Computed values

* V$_3$Cr$_2$ in I4/mmm, tetragonal, (107) surface: r2SCAN surface energy 2.73 J/m²
* La$_2$Cu$_2$Al in Immm, orthorhombic, (112) surface: r2SCAN+rVV10 surface energy 1.13 J/m²
* Te$_{17}$Se$_{12}$ in P1, triclinic, (100) surface: r2SCAN+rVV10 (remark: perhaps lowered by a distortion) surface energy 0.21 J/m²
* GdAlSi in I4$_1$md, tetragonal, (110) surface: r2SCAN surface energy 1.18 J/m²
* AuBe8Ge7As16 in I-4, (114) surface: r2SCAN surface energy 0.88 J/m²
* Zn$_3$Mo$_2$O$_9$ in P2$_1$/m, monoclinic, (101) surface: r2SCAN+rVV10 surface energy 0.56 J/m²
* Ho$_2$NiIn in Cmcm, orthorhombic, (101) surface, no spin: r2SCAN surface energy 1.13 J/m²
* Nb5S8 in P312, (0001) surface: r2SCAN+rVV10 surface energy 0.23 J/m²
* MgCuAs in Pnma, orthorhombic, (410) surface: PBEsol surface energy 0.69 J/m²
* SbXe8I7F56 in I4, (112) surface: r2SCAN+rVV10 surface energy 0.17 J/m²
* Ni2GeO4 in Fd-3m, (100) surface: r2SCAN+U surface energy 1.66 J/m²
* Cs$_3$Ta(O$_2$)$_4$ (cesium tetraperoxotantalate) in I-42m, tetragonal, (110) surface: r2SCAN (remark: may be polar) surface energy 0.43 J/m²